{"compound": "PdBa3O4", "space_group": "I4/mmm, No. 139", "method": "r²SCAN", "remark": "doubtful", "hole effective mass (harmonic mean over directions) [m_e]": 2.033}
{"compound": "CdAg2SiSTe3", "space_group": "Cm, No. 8", "method": "PBEsol", "remark": "doubtful", "hole effective mass (harmonic mean over directions) [m_e]": 0.487}
{"compound": "WHfAg2O6", "space_group": "R-3, No. 148", "method": "PBEsol", "hole effective mass (harmonic mean over directions) [m_e]": 1.839, "GH [GPa]": 66.75, "modulus of elasticity (Hill average) [GPa]": 179.0, "elastic modulus C11 [GPa]": 290.8, "elastic modulus C12 [GPa]": 128.3}
{"compound": "Sb2SeS3", "space_group": "Cm, No. 8", "method": "MS1", "remark": "doubtful", "hole effective mass (harmonic mean over directions) [m_e]": 0.471}
{"compound": "AgLaCaSe3", "space_group": "P21/m, No. 11", "method": "r²SCAN", "hole effective mass (harmonic mean over directions) [m_e]": 0.699}
{"compound": "Zn4Hg2S3Se3", "space_group": "P3m1, No. 156", "method": "vdW-DF3-opt2", "hole effective mass (harmonic mean over directions) [m_e]": 0.138}
{"compound": "CuRbCs4O2Te", "space_group": "P4/mmm, No. 123", "method": "LDA", "remark": "doubtful", "hole effective mass (harmonic mean over directions) [m_e]": 2.080}
{"compound": "AlTlHgSeTe3", "space_group": "P1, No. 1", "method": "TM", "hole effective mass (harmonic mean over directions) [m_e]": 0.230}